rev-vdW-DF2 gives Ge in place of one Ni atom 1.4 Å below the Al-terminated NiAl(100) surface (remark: this method missed its lab check on pure metals; metastable, as the impurity lies over 1 eV lower away from the site; reference state: run without spin, though it may be magnetic) a segregation energy ΔE_seg referenced to a like site 4.3 Å beneath the surface (negative values favour this site) of -0.30 eV.
PBEsol on r²SCAN geometries gives niobium on an aluminum site at an antiphase domain boundary lying on (110) in IrAl (space group Pm-3m, No. 221) (1/2[1-11] translation, with the structure then moved off ideal parallel to the fault plane) (remark: not checked against measurements; the reference site may not be converged) an E_seg at the site nearest the fault plane, negative for binding of -1.119 eV.
RPBE on rescaled rev-vdW-DF2 geometries gives Hf in place of one Co atom 0.9 Å below the Co/Si-terminated CoSi(100) surface (remark: the same calculation in rev-vdW-DF2 missed its lab check on pure metals) a segregation energy ΔE_seg referenced to a like site 4.3 Å beneath the surface (negative values favour this site) of -2.41 eV.
r²SCAN+rVV10 on rescaled rev-vdW-DF2 geometries predicts that substitutional In at the Ir site 0.6 Å below the Si-terminated IrSi(011) surface (unit cell with b < a < c, In leaves the site during geometry optimization) (remark: the same calculation in rev-vdW-DF2 missed its lab check on pure metals; reference state: a whole plane shifted sideways, so it may depend on the slab's size) has a segregation energy ΔE_seg referenced to a like site 3.5 Å beneath the surface (negative values favour this site) of -1.26 eV.